Computed values

Q: What does PET-OMat-S (machine-learned potential) give for InSc$_3$N$_4$ in Pm$\bar{3}$m, no. 221 ((001)-plane biaxial strain: +1%)?
A: The volume per atom is 12.1 Å³ per atom.

Task: estimate the r²SCAN result for InPtSi in P4/nmm, no. 129.
Answer: volume per atom 18.7 Å³ per atom

Q: What does r²SCAN give for CaNaAuGeS4 in C2?
A: The volume per atom is 23.6 Å³ per atom.

Q: What does GGA-PBEsol give for InGaTe2 in I4cm?
A: The volume per atom is 28.7 Å³ per atom.